DFT results

compound; symmetry; theory; D_calc [g cm⁻³]; decomposition energy ΔEd (compound minus competing phases) [meV atom⁻¹]; atomization energy per atom [eV per atom]
barium hafnium nitride BaHfN2; P4/nmm, No. 129; DFT (r2SCAN); 7.97; -115; 6.07
Ac3NS3; R3c; DFT (r2SCAN); 6.99; 49; 5.70